Simulation summary

At the PBEsol on r²SCAN+rVV10 geometries level, a freestanding (001)-oriented monoclinic HfO2 (P21/c) thin film with a thickness of 6 cation layers (surface loading of 4 H2O for every 26 Å² of each face) (remark: not checked against measurements) shows an E_rel w.r.t. monoclinic P21/c bulk and H2O(g) at 0 K of -296.8 meV per cation.